a collision-limit estimate on PBE0-D3(BJ) gives the gas-phase reaction SnCl4(NMe3) → SnCl4 + NMe3 (remark: not checked against measurements) a log10 of an upper bound on the high-pressure rate constant in s⁻¹ (200 °C) of 10.6, a log10 of an upper bound on the high-pressure rate constant in s⁻¹ (300 °C) of 12.0 and a log10 of an upper bound on the high-pressure rate constant in s⁻¹ (400 °C) of 12.9.

a collision-limit estimate on CCSD(T)//PBE0-D3(BJ) gives the gas-phase reaction SiEt(OMe)3 → Si(OMe)3 + Et (remark: not checked against measurements) a log10 of an upper bound on the high-pressure rate constant in s⁻¹ (200 °C) of -23.0, a log10 of an upper bound on the high-pressure rate constant in s⁻¹ (300 °C) of -15.5 and a log10 of an upper bound on the high-pressure rate constant in s⁻¹ (400 °C) of -10.3.